MgAu₂F₈ in C2/m, No. 12, S_F (site 1 of 3), 1 out of 24 by rVV10 -> energy of substitution 3.41 eV
HCrO2 in Cc by DFT (r2SCAN) -> lattice parameter along the a axis 5.884 Å, b-axis length 8.685 Å, cell parameter along the c axis 5.691 Å
CaCo₂SiGe in I4mm, No. 107, v_Ca×, 25-site supercell by mBEEF -> average DOS within approximately ±0.4 eV of the Fermi level 0.459 states/eV per atom
Zr6C5 in C2/m by DFT (r2SCAN) -> lattice parameter along the a axis 5.787 Å, b-axis length 10.00 Å, cell parameter along the c axis 5.786 Å, mass per unit volume 6.394 g/cc, mean nearest-neighbour (NN) spacing 2.272 Å, β angle of the conventional unit cell 109.6 deg
Zr₃Ti₂Ir₃ in P6₃/mcm, No. 193 by DFT (LDA) -> average DOS within approximately ±0.4 eV of the Fermi level 1.000 states/eV per atom
Ca₅PdAu₄, thin film exposing the (110) face, thickness ~8 Å, Cu replacing the outermost Au atoms by hybrid DFT (HSE06) -> calculated bandgap 0.00 eV
Ga₂AlP₃ in I4̄m2, No. 119 by GFN1-xTB (tight binding) -> atomic volume 22.1 Å³ per atom
Hf₂CSe MAX phase, (112̄0) face, film 5.1 angstroms in thickness by hybrid DFT (HSE06) (remark: doubtful) -> average DOS within approximately ±0.2 eV of the Fermi level 0.441 states/eV per atom
ordered Hf₀.₂Zr₀.₂Ti₀.₆N in I4mm, No. 107, C_N (next to 1 Hf, 4 Ti and 1 Zr), 20% C substitution by hybrid DFT (HSE06) -> average DOS within approximately ±0.4 eV of the Fermi level 0.289 states/eV per atom
stannite Cu2CdSiTe4 in I-42m, (100) surface, 9.1 Å film by hybrid DFT (HSE06) (remark: doubtful: the cells may differ in a second way, such as a distortion that only some of them made, so their differences needn't come from the stated change) -> calculated bandgap 0.96 eV
Cd2ZnSeTe2 in P3m1 by DFT (r2SCAN) -> calculated width of the largest electronic gap close to EF 0.584 eV, calculated HOMO-LUMO gap 0.584 eV
Sc₂AsS in R3̄m, No. 166 by MS1 -> average DOS within approximately ±0.2 eV of the Fermi level 0.356 states/eV per atom, ⟨vF⟩ 6.496 10⁵ m/s
ordered Hf₀.₅Ti₀.₅Ni₂ in F4̄3m, No. 216, Co_Ni, 1 out of 16 by BEEF-vdW -> average DOS within approximately ±0.4 eV of the Fermi level 1.211 states/eV per atom
MnCoAlB₂ in Amm2, No. 38, (010) face, film 7.2 angstroms in thickness by DFT (r2SCAN) -> average DOS within approximately ±0.2 eV of the Fermi level 0.349 states/eV per atom, near-EF spin polarization -10.56 %, largest single-site spin moment (m_max) 3.482 μ_B
Ti₃Al in P6₃/mmc, No. 194, Hg_Al, 1 out of 12 by hybrid DFT (HSE06) (remark: doubtful: it includes the strain energy of another functional's geometry) -> energy of substitution 1.30 eV
Hg₂Zn₄S₃Se₃ in P1, No. 1, v_Hg× (next to 4 S), 24-site supercell by DFT (PBEsol) -> calculated width of the largest electronic gap close to EF 0.929 eV, calculated HOMO-LUMO gap 0.000 eV